{"compound": "Ca2Mg6Zn", "space_group": "C2/m", "method": "DFT (r2SCAN)", "unscreened free-carrier plasma energy ħω_p [eV]": 4.59, "unscreened plasma energy (minimum over polarisation directions) [eV]": 4.05, "energy of the lowest plasmon mode [eV]": 10.25, "−Re(ε)/Im(ε) at a wavelength of 633 nm": 1.7, "solar-weighted absorptance of an optically thick sample [%]": 21, "T_lum (film thickness 10 nm) [%]": 34}
{"compound": "Zr₁₁Sb₁₈", "space_group": "No. 122", "method": "DFT (r2SCAN)", "Zr 4d partial density of states at the Fermi level per eV per Zr atom": 0.51, "Sb 5s partial density of states at the Fermi level per eV per Sb atom": 0.011, "Sb 5p partial density of states at the Fermi level per eV per Sb atom": 0.14}
{"compound": "CsAsF4", "space_group": "P21", "method": "GW (G₀W₀@r2SCAN)", "calculated electronic band gap [eV]": 8.67}
{"compound": "Ca2Pt", "space_group": "Fm-3m", "method": "DFT (r2SCAN)", "unscreened free-carrier plasma energy ħω_p [eV]": 2.59, "energy of the lowest plasmon mode [eV]": 2.92, "optical transparency window width ΔE above the plasmon [eV]": 0.00, "−Re(ε)/Im(ε) at a wavelength of 633 nm": 0.59, "solar-weighted absorptance of an optically thick sample [%]": 41, "T_lum (film thickness 10 nm) [%]": 37}
{"compound": "Y2AuGa", "space_group": "Amm2", "method": "DFT (r2SCAN)", "CIELAB lightness L*": 79, "CIE 1976 a* coordinate": -6, "colour coordinate b*": 13, "metric chroma C*ab": 15}
{"compound": "NbLaNaKO₅", "space_group": "No. 129", "method": "DFT (r2SCAN)", "mean Bader effective charge QB of K [e]": 0.86, "mean Bader effective charge QB of Na [e]": 0.87, "mean Bader effective charge QB of La [e]": 2.17, "mean Bader effective charge QB of Nb [e]": 2.70, "mean Bader effective charge QB of O [e]": -1.32}
{"compound": "NaCaFeH6", "space_group": "F-43m", "method": "hybrid DFT (HSE06)", "size of the largest magnetic moment inside any iron atomic sphere [μB]": 0.85}
{"compound": "Th₂NaCs₃Se₆", "space_group": "No. 12", "method": "r2SCAN+rVV10", "sodium electric field gradient (Vzz) [×10²¹ V/m²]": 0.29, "η of the EFG at Na": 0.56, "magnitude of CQ(Na) [MHz]": 0.733, "highest Na NQR frequency [MHz]": 0.386, "thorium electric field gradient (Vzz) [×10²¹ V/m²]": 7.26, "η of the EFG at Th": 0.12}
{"compound": "Sc₆Si₂Te₃Se", "space_group": "No. 12", "method": "DFT (r2SCAN)", "number of 3d electrons per scandium atom in filled states": 1.8, "normalized first moment of the occupied Sc 3d projected density of states about EF [eV]": -2.64, "number of 3p electrons per silicon atom in filled states": 3.4, "normalized first moment of the occupied Si 3p projected density of states about EF [eV]": -2.10, "number of 5s electrons per tellurium atom in filled states": 1.7, "normalized first moment of the occupied Te 5s projected density of states about EF [eV]": -12.28}
{"compound": "AuAgF₅", "space_group": "No. 15", "method": "r2SCAN+rVV10", "electron effective mass along the c axis [m0]": 0.94, "electron effective mass along the b axis [m0]": 15, "electron effective mass m* parallel to the reciprocal axis a* [m0]": 21}
{"compound": "Ga₂PtIrCa", "space_group": "No. 129", "system": "193Ir Mössbauer resonance", "method": "DFT (r2SCAN)", "isomer shift (IS) at the Ir site relative to Ir metal [mm/s]": 1.14}
{"compound": "CoTa₈", "space_group": "No. 139", "method": "DFT (r2SCAN)", "cobalt electric field gradient (Vzz) [×10²¹ V/m²]": 4.28, "η of the EFG at Co": 0.00, "magnitude of CQ(Co) [MHz]": 43.5, "highest Co NQR frequency [MHz]": 9.32}